ωB97X-V predicts that the gas-phase oxidative addition Ru(C6H6) + GeH4 → RuH(C6H6)(GeH3) has a Hirshfeld partial charge on the Ru atom of the first reactant of 0.20 e.